Crystal & Space group & System & Theory & Remark & Result & experiment \\
\hline
LiAg$_3$ & P6$_3$/mmc, hexagonal & (0001) plane strained biaxially by +1% & PBE+D3(BJ)-ATM & - & density of states at the Fermi level 0.315 states/eV per atom; energy relative to the unstrained cell 1.231 meV/atom; mean in-plane stress, positive in tension 1.225 GPa & - \\
AsTe & F$\bar{4}$3m, cubic & - & PET-OMAD-S (machine-learned potential) & - & formation energy 0.55 eV per atom & - \\
IrCu$_2$NiAl$_4$ & Pmm2, orthorhombic & - & GGA-PBEsol & - & density of states within about 0.2 eV of the Fermi level 0.327 states/eV per atom & - \\
InGaSe$_2$ & R3m, rhombohedral & - & PET-OMat-S+D3(BJ) (machine-learned potential) & without LO-TO splitting & highest zone-center phonon frequency 261 cm⁻¹ & - \\
CoPtCu & P3m1, trigonal & - & EAM (force field) & - & volume 12.4 Å³ per atom & - \\
PtTe2 & - & sheet, +4% biaxial strain in its plane & revPBE & - & energy relative to the unstrained cell 34.88 meV/atom; mean in-plane stress, positive in tension 2.839 N/m & - \\
LaNbO$_4$ (lanthanum orthoniobate) & Pmc2$_1$, orthorhombic & - & GGA-PBE & - & mean electron effective mass 2.06 electron masses & - \\
anhydrite (CaSO4) & Cmcm & - & r²SCAN & - & formation energy -2.44 eV per atom & formation enthalpy = -342.4 kcal/mol (anhydrite, 298 K) \\
MgAgZn$_2$ & Fm$\bar{3}$m, cubic & - & GGA-PBEsol & - & lowest optical phonon at the zone centre (negative if imaginary) 124.0 cm⁻¹ & - \\
PtPdAu$_6$ & P4/mmm, tetragonal & (001) plane strained biaxially by -2.4% & GGA-PBE & - & strain normal to the (001) plane 4.207 % & - \\
TaNbW$_5$Mo & R3m, rhombohedral & - & r²SCAN & - & lattice constant a 4.525 Å; lattice constant c 22.14 Å; density 16.36 g/cm³; mean distance to the nearest neighbour 2.739 Å; shortest distance from Nb to its first shell of neighbours 2.762 Å; longest distance from Nb to its first shell of neighbours 2.816 Å & - \\
GaAl$_2$Sb$_3$ & P3m1, trigonal & - & PBE+D3(BJ) & - & shear modulus (Hill average) 30.77 GPa; Young's modulus (Hill average) 77.20 GPa; elastic constant C11 98.82 GPa; elastic constant C12 32.82 GPa; elastic constant C13 25.73 GPa & - \\